Calculated properties

1. amorphous mixed oxide of indium, gallium and zinc in the atomic proportions 1:1:2, O atom (bonded to 1 In, 2 Ga and 1 Zn at 1.94 to 2.22 Å), defect-free, quenched sample 1: r²SCAN (remark: such values missed their lab check; a learned potential made the glass) ¹⁷O quadrupole coupling C_Q (eQV_zz/h) -1.43 MHz, asymmetry parameter η of the electric field gradient tensor 0.82
2. amorphous InGaZnO4 of low density (5.24 g/cm³), O atom (bonded to 1 In, 1 Ga and 2 Zn; 3.68 Å from the defect) at interstitial H (charge -1; as a hydroxyl; nearest metals Zn at 2.5 Å, Ga at 2.7 Å, In at 2.9 Å, Ga at 3.3 Å and Ga at 3.6 Å): LAK on r²SCAN geometries (remark: such values missed their lab check; a learned potential made the glass; metals trap two of the electrons, and in HSE06 such forms are almost never as stable as charge +1; includes a lasting rearrangement of the glass) ¹⁷O quadrupole coupling C_Q (eQV_zz/h) 2.84 MHz
3. a-InGaO (In:Ga = 1:1), O atom (bonded to 4 In; to 3 In and 1 Ga without the defect; 3.38 Å from the defect) at interstitial H (charge -1; as a hydroxyl; nearest metals Ga at 2.4 Å, In at 2.6 Å, In at 2.7 Å, Ga at 2.8 Å and Ga at 2.9 Å): r²SCAN (remark: such values missed their lab check; a learned potential made the glass; the structure isn't a minimum in HSE06; metals trap two of the electrons, and in HSE06 such forms are almost never as stable as charge +1; includes a lasting rearrangement of the glass; the sign means little, as η is near 1) ¹⁷O quadrupole coupling C_Q (eQV_zz/h) -2.75 MHz, asymmetry parameter η of the electric field gradient tensor 0.98
4. amorphous In2O3, O atom (bonded to 4 In at 2.06 to 2.52 Å), defect-free, quenched sample 4: HSE06 on r²SCAN geometries (remark: such values missed their lab check; a learned potential made the glass; the sign means little, as η is near 1) ¹⁷O quadrupole coupling C_Q (eQV_zz/h) 3.59 MHz
5. a-InGaO (In:Ga = 3:1), O atom (bonded to 2 In and 2 Ga at 1.86 to 2.20 Å), defect-free, quenched sample 3: HSE06 on r²SCAN geometries (remark: such values missed their lab check; a learned potential made the glass) ¹⁷O quadrupole coupling C_Q (eQV_zz/h) 1.99 MHz
6. amorphous mixed oxide of indium, gallium and zinc in the atomic proportions 3:1:2, O atom (bonded to 3 In and 1 Zn at 2.10 to 2.21 Å), defect-free, quenched sample 6: HSE06 on r²SCAN geometries (remark: such values missed their lab check; a learned potential made the glass) ¹⁷O quadrupole coupling C_Q (eQV_zz/h) -2.30 MHz
7. amorphous mixed oxide of indium, gallium and zinc in the atomic proportions 1:4:1, O atom (bonded to 3 Ga; 3.18 Å from the defect) at an O vacancy (charge 0; the missing O was bonded to 3 Ga; nearest metals Ga at 1.4 Å, Ga at 1.6 Å, Ga at 2.1 Å, Ga at 2.8 Å and Ga at 3.4 Å): LAK on r²SCAN geometries (remark: such values missed their lab check; a learned potential made the glass) ¹⁷O quadrupole coupling C_Q (eQV_zz/h) 5.09 MHz
8. amorphous In-Ga-Zn oxide (In:Ga:Zn = 2:1:1), O atom (bonded to 1 In, 1 Ga and 1 Zn; 3.68 Å from the defect) at an O vacancy holding two H (charge +2; as one H on metal and a hydroxyl; the missing O was bonded to 1 In, 1 Ga and 2 Zn; nearest metals In at 1.8 Å, Zn at 2.0 Å, Zn at 2.2 Å, Ga at 2.4 Å and Zn at 3.6 Å): HSE06 on r²SCAN geometries (remark: such values missed their lab check; a learned potential made the glass) ¹⁷O quadrupole coupling C_Q (eQV_zz/h) -4.33 MHz
9. a-InZnO (In:Zn = 1:3), O atom (bonded to 4 Zn at 1.86 to 2.08 Å), defect-free, quenched sample 1: r²SCAN with semicore states (remark: such values missed their lab check; a learned potential made the glass) ¹⁷O quadrupole coupling C_Q (eQV_zz/h) 2.71 MHz
10. a-InZnO (In:Zn = 1:1), O atom (bonded to 1 In and 3 Zn at 1.95 to 2.24 Å), defect-free, quenched sample 2: LAK on r²SCAN geometries (remark: such values missed their lab check; a learned potential made the glass) ¹⁷O quadrupole coupling C_Q (eQV_zz/h) 2.62 MHz
11. amorphous mixed oxide of indium, gallium and zinc in the atomic proportions 4:1:1, O atom (bonded to 4 In; to 3 In without the defect; 3.09 Å from the defect) at interstitial H (charge +1; as a hydroxyl; nearest metals In at 2.6 Å, In at 2.6 Å, In at 2.7 Å, In at 3.2 Å and In at 3.5 Å): r²SCAN (remark: such values missed their lab check; a learned potential made the glass; the structure isn't a minimum in HSE06) ¹⁷O quadrupole coupling C_Q (eQV_zz/h) 3.03 MHz, asymmetry parameter η of the electric field gradient tensor 0.72
12. amorphous Ga-Zn oxide (Ga:Zn = 1:2), O atom (bonded to 1 Ga and 3 Zn; 3.58 Å from the defect) at interstitial H (charge +1; as a hydroxyl; nearest metals Ga at 2.4 Å, Zn at 2.4 Å, Zn at 2.4 Å, Zn at 2.7 Å and Zn at 2.9 Å): HSE06 on r²SCAN geometries (remark: such values missed their lab check; a learned potential made the glass; includes a lasting rearrangement of the glass) ¹⁷O quadrupole coupling C_Q (eQV_zz/h) -2.77 MHz
13. amorphous mixed oxide of indium, gallium and zinc in the atomic proportions 5:1:3, O atom (bonded to 3 In and 1 Zn; 3.12 Å from the defect) (the lower in coupling of 2 such) at an O vacancy holding one H (charge +1; as H on metal; the missing O was bonded to 3 In and 1 Zn; nearest metals In at 2.0 Å, In at 2.4 Å, In at 2.5 Å, Zn at 2.9 Å and In at 3.4 Å): LAK on r²SCAN geometries (remark: such values missed their lab check; a learned potential made the glass; the structure isn't a minimum in HSE06) ¹⁷O quadrupole coupling C_Q (eQV_zz/h) -2.43 MHz
14. amorphous mixed oxide of indium, gallium and zinc in the atomic proportions 1:1:4, O atom (bonded to 1 In and 3 Zn; 3.26 Å from the defect) at an O vacancy (charge 0; the missing O was bonded to 1 In, 1 Ga and 1 Zn; nearest metals Ga at 1.4 Å, In at 1.8 Å, Zn at 2.5 Å, In at 3.5 Å and In at 3.5 Å): HSE06 on r²SCAN geometries (remark: such values missed their lab check; a learned potential made the glass; the sign means little, as η is near 1) ¹⁷O quadrupole coupling C_Q (eQV_zz/h) 1.52 MHz
15. amorphous In-Ga-Zn oxide (In:Ga:Zn = 10:1:1), O atom (bonded to 2 In and 1 Ga; 1.96 Å from the defect) at interstitial H (charge -1; as a hydroxyl; nearest metals In at 2.6 Å, Ga at 2.7 Å, In at 2.7 Å, In at 3.1 Å and Zn at 3.2 Å): r²SCAN (remark: such values missed their lab check; a learned potential made the glass; metals trap two of the electrons, and in HSE06 such forms are almost never as stable as charge +1; includes a lasting rearrangement of the glass) ¹⁷O quadrupole coupling C_Q (eQV_zz/h) 3.45 MHz, asymmetry parameter η of the electric field gradient tensor 0.61
16. amorphous mixed oxide of indium, gallium and zinc in the atomic proportions 3:2:1, O atom (bonded to 2 In and 1 Ga; to 2 In and 2 Ga without the defect; 2.95 Å from the defect) at an O vacancy (charge +2; the missing O was bonded to 2 In and 1 Ga; nearest metals In at 2.0 Å, In at 2.4 Å, Ga at 2.6 Å, Ga at 3.0 Å and Ga at 3.4 Å): LAK on r²SCAN geometries (remark: such values missed their lab check; a learned potential made the glass) ¹⁷O quadrupole coupling C_Q (eQV_zz/h) 3.89 MHz